Calculated properties

Formula & Symmetry & Case & Method & Remark & Surface energy σ [J/m²] \\
\hline
cobalt nitride Co$_{8}$N & Fm-3m & (111) surface, 8.2 Å thick film & MACE-MPA-0 (machine-learned potential) & - & 2.4 \\
K4AgCl5 & I4 & (100) surface, 9.5 Å film & HSE06 & - & 0.1 \\
Cd$_{2}$MgSSe$_{2}$(100) surface & Cmc2$_{1}$ & 12.6 Å thick film & GGA-PBEsol & - & 0.3 \\
Cs$_{2}$Ge$_{3}$Te$_{5}$(010) surface & C2/m & 4.3 Å thick film & PET-OMat-S+D3(BJ) (machine-learned potential) & - & 0.3 \\
francium magnesium fluoride Fr$_{2}$MgF$_{4}$ & I4/mmm & (100) surface, 4.2 Å thick film & r2SCAN+SOC & doubtful: it includes the strain energy of another functional's geometry & 0.3 \\
Zn$_{2}$NBr(100) surface & Pna2$_{1}$ & 6.2 Å thick film & HISS+SOC & doubtful: it includes the strain energy of another functional's geometry & 0.5 \\
ScNbO$_{4}$ (scandium niobate) & C2/c & (110) surface, 9.0 Å thick film & r2SCAN+D3(BJ) & - & 1.3 \\
MgPt2In & I4/mmm & (100) surface, 4.2 Å film & r²SCAN & - & 1.3 \\
intermetallic Hf$_{2}$Al(100) surface & I4/mcm & 16.9 Å thick film & r²SCAN & - & 2.2 \\
cesium sodium tantalum sulfide CsNa$_{2}$TaS$_{4}$ & I-42m & (100) surface, 10.8 Å thick film & GGA-PBEsol & - & 0.2 \\
ZrCoSi3 & Cmmm & (100) surface, 5.7 Å film & r²SCAN & - & 2.0 \\
calcium gold antimonide Ca$_{2}$Au$_{6}$Sb & P-3m1 & (10-10) surface, 5.5 Å thick film & HSE06 & doubtful: it includes the strain energy of another functional's geometry & 0.7 \\